Calculated properties

| Crystal | Symmetry | System | Functional | Work function φ [eV] |
|---|---|---|---|---|
| CoFe6Ge | R-3m | (01-18) facet | r²SCAN | 4.7 |